According to MGGAC, Cr7Ir (P4/mmm) (remark: doubtful) has an electronic density of states near the Fermi level (within about 0.2 eV) of 0.442 states/eV per atom, an electron spin polarization in an energy window around E_F of 50.04 % and a maximum site-projected spin moment of 2.561 μB.
According to r²SCAN+D3(BJ), N (C2221) (under an applied pressure of 1 GPa) has an average volume per atom of 17 A^3/atom.
At the PBEsol+DMFT level, ScMn2P2 (I4/mmm) shows a calculated energy band gap of 0.0 eV.
According to DFT-r2SCAN, Ta3NbO10 (P1) (-3% uniaxial strain along [100]) has a unit-cell parameter a of 4.730 angstrom, a cell parameter along the b axis of 5.610 angstrom, a unit-cell edge length c of 6.875 angstrom, a ρ of 7.948 g/cm^3, a mean nearest-neighbor separation of 1.886 angstrom and a shortest O–X distance (X in the first shell) of 1.813 angstrom.